Calculated properties

Crystal; Symmetry; Case; Theory; Remark; Result
gas-phase dissociative ionization e⁻ + AlH2(nPr) → AlH(nPr)⁺ + H + 2 e⁻; -; -; ωB97M-V//ωB97X-D3(BJ); not checked against measurements; thermochemical threshold energy at 0 K 9.73 eV
amorphous Ga2O3; -; Ga atom (bonded to 5 O at 1.82 to 2.32 Å), defect-free, melt-quenched sample 4; DFT (r2SCAN); "such values missed their lab check; a learned potential made the glass"; "quadrupole coupling C_Q of ⁷¹Ga -24.3 MHz; field-gradient asymmetry η 0.54"
amorphous InGaZnO4 (cooled at 3 K/ps); -; "O atom (bonded to 1 Ga and 2 Zn; 3.98 Å from the defect) at an O vacancy holding one H (charge -1; as H on metal; the missing O was bonded to 1 In, 1 Ga and 1 Zn; nearest metals In at 1.7 Å, Ga at 1.8 Å, Zn at 2.1 Å, Zn at 2.8 Å and Ga at 3.1 Å)"; LAK on r²SCAN geometries; "such values missed their lab check; a learned potential made the glass; metals trap two of the electrons, and in HSE06 such forms are almost never as stable as charge +1"; quadrupole coupling C_Q of ¹⁷O 4.23 MHz
reactant complex of the gas-phase abstraction Cu(iPr-amd) + H → Cu(CH3CH(CH3)NC(CH3)NC(CH3)CH3) + H2; -; "doublet; iPr-amd: N,N'-diisopropylacetamidinate"; ωB97X-D3(BJ); -; "C-H distance (bond that the reaction breaks) 1.11 Å; C-H Mayer bond order (bond that the reaction breaks) 0.91; H-H distance (bond that the reaction forms) 4.71 Å; H-H Mayer bond order (bond that the reaction forms) 0.00"
the reaction H2O* + Br* → HBr* + OH* on W(110); -; -; harmonic transition-state theory on RPBE//rev-vdW-DF2; -; "log10 of the forward rate constant in s⁻¹ (200 °C, per site at unit coverages) 0.1; log10 of the forward rate constant in s⁻¹ (300 °C, per site at unit coverages) 2.3; log10 of the forward rate constant in s⁻¹ (400 °C, per site at unit coverages) 3.8; log10 of the backward rate constant in s⁻¹ (300 °C, per site at unit coverages) 12.3"
non-crystalline In–Ga–Zn oxide with [In]:[Ga]:[Zn] = 3:1:2; -; "O atom (bonded to 1 In, 1 Ga and 2 Zn; 3.16 Å from the defect) at interstitial H (charge -1; as a hydroxyl; nearest metals Zn at 2.2 Å, In at 2.4 Å, In at 2.6 Å, In at 2.7 Å and Ga at 3.0 Å)"; DFT (r2SCAN); "not checked against measurements; a learned potential made the glass; metals trap two of the electrons, and in HSE06 such forms are almost never as stable as charge +1; without the cell's charged background, about 0.2 eV higher per unit of positive charge; with the core hole its sign may differ"; "initial-state O 1s binding-energy shift (relative to its element's mean in the defect-free film) 0.14 eV; initial-state O 1s binding-energy shift (relative to the same atom without the defect) -0.07 eV"
substitutional nitrogen on the sulfur sublattice of an unsupported 2H-WS2 monolayer at 4% tensile biaxial strain; -; -; dielectric-dependent range-separated hybrid r²SCAN; such values missed their lab check; "transition level above valence band (+1/0) 0.19 eV; transition level below conduction band (+1/0) 1.72 eV; transition level relative to the vacuum level (+1/0) -5.98 eV; transition level above valence band (0/-1) 1.09 eV; transition level below conduction band (0/-1) 0.81 eV; transition level relative to the vacuum level (0/-1) -5.07 eV"
the reactant complex of the gas-phase abstraction NbCl5 + SiCl3 → NbCl4 + SiCl4; -; doublet; ωB97X-D3(BJ); -; "Nb-Cl distance (bond that the reaction breaks) 2.33 Å; Nb-Cl Mayer bond order (bond that the reaction breaks) 1.05; Si-Cl distance (bond that the reaction forms) 3.18 Å; Si-Cl Mayer bond order (bond that the reaction forms) 0.07"
A-La2O3; -; O_i center, most stable configuration of each charge state; hybrid DFT (HSE06); not checked against measurements; "transition level above the valence band top at a hydrostatic volume change of -1.5% (0/-2) 2.271 eV; transition level above the valence band top at a hydrostatic volume change of +1.5% (0/-2) 2.313 eV; transition level above the valence band top at -2% biaxial strain in the (001) plane (0/-2) 2.329 eV; transition level above the valence band top at +2% biaxial strain in the (001) plane (0/-2) 2.167 eV; transition level above the valence band top at -1% strain under uniaxial stress along [100] in the most favourable orientation (0/-2) 2.276 eV; transition level above the valence band top at +1% strain under uniaxial stress along [100] in the most favourable orientation (0/-2) 2.293 eV"
amorphous In-Zn oxide (In:Zn = 1:5); -; "Zn atom (bonded to 4 O; 3.40 Å from the defect) at an O vacancy holding one H (charge -1; as H on metal; the missing O was bonded to 1 In and 3 Zn; nearest metals Zn at 1.8 Å, Zn at 2.2 Å, In at 2.3 Å, Zn at 2.5 Å and Zn at 3.1 Å)"; DFT (r2SCAN); "such values missed their lab check; a learned potential made the glass; it may ionize in a larger cell; metals trap two of the electrons, and in HSE06 such forms are almost never as stable as charge +1"; "quadrupole coupling C_Q of ⁶⁷Zn 16.1 MHz; field-gradient asymmetry η 0.27"
HF-mediated hydrolytic Ge–Ge scission of GeH2(GeH3)-GeH3, a cluster model for germanium, in water; -; with 3 extra water molecules treated explicitly, 1 mol L⁻¹ etchant, direct pathway involving no adduct; ωB97M-V/SMD//B3LYP-D4; this method missed its lab check; "Gibbs energy of the reactant complex relative to the separated reactants (25 °C) 27.2 kJ/mol; Gibbs energy of the transition state relative to the separated reactants (Ge-O forms, Ge-Ge breaks and H transfer, 25 °C) 164.9 kJ/mol; Gibbs energy of the product complex relative to the separated reactants (25 °C) 39.7 kJ/mol"
HfSb; P213, cubic; r2SCAN-optimized geometry; LAK; -; "ballistic conductance per area (across the (001) plane) 0.415 ×10¹⁵ S/m²; ballistic conductance per area (across the (110) plane) 0.412 ×10¹⁵ S/m²; ballistic conductance per area (across the (111) plane) 0.422 ×10¹⁵ S/m²"